{"formula": "amorphous mixed oxide of indium, gallium and zinc in the atomic proportions 1:2:1", "case": "Ga atom (bonded to 5 O; 3.35 Å from the defect) at an O vacancy holding two H (charge 0; as two H on metals; the missing O was bonded to 2 In, 1 Ga and 1 Zn; nearest metals Zn at 2.1 Å, In at 2.2 Å, Ga at 2.3 Å, In at 2.4 Å and In at 3.3 Å)", "xc": "LAK on r2SCAN geometries", "remark": "such values missed their lab check; a learned potential made the glass", "C_Q (e²qQ/h) of ⁷¹Ga [MHz]": -19.2}